DFT results

C8H10N2 (space group P21/c) by r²SCAN+rVV10 → zz component of the N electric-field-gradient tensor in its principal axis system -7.82 ×10²¹ V/m², electric field gradient asymmetry η at the nitrogen nucleus 0.02, absolute value of the nuclear quadrupole coupling constant of nitrogen 3.86 MHz, maximum nitrogen nuclear quadrupole resonance (NQR) frequency 2.92 MHz
Sc2VPt9 (space group P4/mmm) by DFT-r2SCAN → zz component of the Sc electric-field-gradient tensor in its principal axis system 0.14 ×10²¹ V/m², electric field gradient asymmetry η at the scandium nucleus 0.00, absolute value of the nuclear quadrupole coupling constant of scandium 0.730 MHz, maximum scandium nuclear quadrupole resonance (NQR) frequency 0.157 MHz, zz component of the V electric-field-gradient tensor in its principal axis system -3.13 ×10²¹ V/m², electric field gradient asymmetry η at the vanadium nucleus 0.00